Computed values

Compound & Symmetry & System & Functional & Remark & E_surf [J/m2] \\
\hline
Ag3BiSe3(11-22) surface & P-31m & - & r2SCAN+rVV10 & - & 0.37 \\
Ta4Ni2C(311) surface & Fd-3m & no spin & r²SCAN & - & 3.16 \\
alpha-copper iodate(11-1) surface & - & - & r2SCAN+U+rVV10 & may be polar & 0.70 \\
Si24Se47S & P1 & (10-1) surface & r2SCAN+rVV10 & - & 0.12 \\
S-phase MgCuAl2(130) surface & - & - & r²SCAN & - & 1.09 \\
Ca7YF16(110) surface & Fm-3m & - & r²SCAN & - & 0.48 \\
Au2InGa2 & P63/mmc & (10-10) surface & r²SCAN & - & 0.81 \\
MgAuGa(10-11) surface & P-62m & - & r2SCAN+rVV10 & - & 1.04 \\
MgZn2Se3(33-1) surface & Cc & - & r²SCAN & - & 0.46 \\
HfZr2Ge2(221) surface & P4/mbm & - & r2SCAN+rVV10 & - & 2.13 \\
Ir2SnSb(21-30) surface & P-6m2 & - & r2SCAN+rVV10 & - & 1.70 \\
Hg2InBr & Cmcm & (021) surface & r2SCAN+rVV10 & - & 0.32 \\
ZnTi5N6(10-1) surface & C2/m & - & r²SCAN & - & 1.33 \\
Sc3TiO(100) surface & Pm-3m & - & r2SCAN+rVV10 & - & 1.42 \\
V3W4Mo4 & C2/m & (201) surface & r²SCAN & - & 3.52 \\
Bi7FeAl8(BO3)16 & C2 & (11-1) surface & r²SCAN & may be polar & 0.96 \\
Ba4Dy2Cu6NiO15 & Amm2 & (001) surface & r²SCAN & - & 0.81 \\
AgMg2InS4(010) surface & Pmn2_1 & - & r²SCAN & - & 0.54 \\
AgCu2GeTe4(101) surface & I-42m & - & r2SCAN+rVV10 & - & 0.53 \\
RhGaGe(101) surface & P2_1/m & - & r²SCAN & - & 0.95 \\
Cd2Ge2As3P(100) surface & C2 & - & r2SCAN+rVV10 & - & 0.83 \\
Ca2RhZn6 & P-3m1 & (0001) surface & r²SCAN & - & 0.98 \\
AgSn3Se4 & Cmmm & (111) surface & RPBE & - & 0.09 \\
Ba5(BO3)3(CN) & C222_1 & (021) surface plane & r²SCAN & - & 0.73 \\
BeCdGe2P4(213) surface & I-42m & - & r²SCAN & may be polar & 0.91 \\
TiTa3B4(001) surface & Pmm2 & - & r²SCAN & - & 3.38 \\
ZrMn6Ge6(0001) surface & P6/mmm & - & RPBE & - & 1.34 \\
Ca6Pt5 & Immm & (013) surface & r²SCAN & - & 0.87 \\
stannite CZGSe(111) surface & I-42m & - & r2SCAN+rVV10 & may be polar & 0.63 \\
Sc16MgAl47(213) surface & I4/mmm & - & r²SCAN & - & 1.61 \\
Ti6InBi & Pm-3 & (211) surface & r²SCAN & - & 1.60 \\
Hf4AuC2N(01-15) surface & R-3m & - & r²SCAN & - & 1.88 \\